According to a mean-field microkinetic model on rev-vdW-DF2 (worse than guessing on published processes), thermal ALD Ir on Ir(111), pulse sequence Ir(CH2CHCH2)(CO)3 → O2 → H2 (doses: 10 Pa for 2 s then 100 Pa for 10 s then 100 Pa for 10 s, with 5 s purges) (remark: this model missed its lab check; the model has no sink for the precursor's carbon, so any that stays limits growth; unlimited, CVD-like growth from an endless supply of gas, with solid C favoured; the outcome rests on a by-product's vapour pressure, which is very unsure) has a net Ir atom uptake per ALD cycle at 400 °C of 1300 atoms/nm².